compound, symmetry, case, method, remark, result
Cd3Hg2S2Te3, Cm, "(010) surface plane, slab thickness = 8.8 Å", MS1, -, theoretical smallest direct gap 1.355 eV
Sr2CuCrO3S, P4/nmm, "(100) surface plane, slab thickness = 3.9 Å", DFT-r2SCAN, -, ionization potential 1.7 eV
HfNb3C4, Cmmm, "Ta substituting for Nb (site 1 of 2), 1 in 12", DFT-HSE06, -, substitution energy -0.2 eV
InGa2AlSb4, P-4m2, "neutral Ga vacancy (VGa), supercell size: 32 atoms, reference: pure elements", r²SCAN+rVV10, -, formation energy 2.4 eV
MgZnNa4Si2Se8, Amm2, -, SevenNet-l3i5+D3(BJ) (machine-learned potential), -, volume 26 Å³ per atom
BaCdOSe, P63mc, "In substituting for Cd, 1 in 8", AM05, "doubtful: the moment doesn't fit the electron count, so bands are partly filled on this k-mesh", net spin moment of the cell 0.556 μB; largest spin moment on one atom 0.103 μB
InCu3Ni2Sn2, C2/m, -, DFT-r2SCAN, -, volume 15 Å³ per atom
KU2Se6, Immm, "U-site Ta (TaU), 25% Ta substitution", DFT-r2SCAN, -, density of states within about 0.4 eV of the Fermi level 0.387 states/eV per atom; spin polarisation near the Fermi level 71.73 %; net spin moment of the cell 6.6 μB; largest spin moment on one atom 2.183 μB
Sc4FeBi, C2/c, "(001) surface plane, slab thickness = 7.7 Å", DFT-HSE06, doubtful: it includes the strain energy of another functional's geometry, surface energy 1.3 J/m²
Pt2NiCu3, C2/m, "(110) surface plane, slab thickness = 10.1 Å", DFT (LDA), -, work function 5.1 eV
RbKSrCr2O8, R3m, -, DFT-PBEsol, -, volume 15 Å³ per atom
Mg3HgS4, Cmmm, "P substituting for S (next to 2 Hg and 4 Mg), 1 in 16", optPBE-vdW, -, theoretical gap between filled and empty levels 0.000 eV
TaFeGe, P-62m, "(10-10) surface plane, slab thickness = 16.1 Å", DFT-PBEsol, -, surface energy 2.8 J/m²
KScTi2O6, C2/c, -, MACE-MPA-0 (machine-learned potential), without LO-TO splitting, highest zone-center phonon frequency 851 cm⁻¹
baddeleyite (ZrO2), -, "Zr-site Mg (MgZr), site fraction 1/8", DFT-r2SCAN, -, substitution energy 7.9 eV
Ba2YS3, P-3m1, -, PET-OMAD-S (machine-learned potential), -, bulk modulus 61 GPa
Ag5Al, P4/mmm, "neutral Al-on-Ag antisite (site 3 of 3), 24-atom cell", DFT-PBEsol, -, density of states within about 0.4 eV of the Fermi level 0.256 states/eV per atom
Ba4PI5, P-1, "I-site Te (TeI) (site 3 of 3), site fraction 1/15", TASK, "doubtful: differences from other cells or methods may come from unequal k-meshes, smearings or other settings", largest spin moment on one atom 0.362 μB
V5Ru2Fe, I4/mmm, "(100) surface plane, slab thickness = 10.3 Å", DFT-r2SCAN, -, work function 4.8 eV
Sr2Mg4SnGe3, P-4m2, "neutral Ge vacancy (VGe) (5-fold site), supercell size: 30 atoms, reference: pure elements", DFT-PBEsol, -, formation energy 1.9 eV
LaY2Ir7Cu2, C2/m, "Y-site Ca (CaY), site fraction 1/6", DFT-r2SCAN, -, density of states within about 0.4 eV of the Fermi level 0.683 states/eV per atom
ScRu2Ge2, I4/mmm, "neutral Ge vacancy (VGe), supercell of 25 atoms", BEEF-vdW, -, density of states within about 0.4 eV of the Fermi level 0.586 states/eV per atom
SrNiTeO6, P312, "(11-20) surface, 5.0 Å film", DFT-PBEsol, -, surface energy 1.2 J/m²
Ti4Ir2Ru, P-1, -, DFT-r2SCAN, "doubtful: the average over energy may be far from the value at the Fermi level itself, and can even change the other way", density of states within about 0.4 eV of the Fermi level 0.605 states/eV per atom